Crystal & Symmetry & Case & Method & Theoretical band gap [eV] \\
\hline
Na2YSbTe4 & P2/m & - & DD-r2SCANH & 1.61 \\
Ca2ScNbO6 & Fm-3m & - & N12 & 2.83 \\
Mg2ScSn & P4/mmm & - & HISS & 0.00 \\
In2GaAl3As6 & P31m & - & GW (G₀W₀@PBEsol) & 1.41 \\
MgYCu2 & Fm-3m & - & HISS & 0.00 \\
MgNaAgSnS4 & I-4 & - & HSE06 & 2.61 \\
AlBN2 & Pm & (100) plane strained biaxially by +1.5% & HSEsol & 2.54 \\
LaHBr2 & R3m & - & HSE06+D3 & 5.00 \\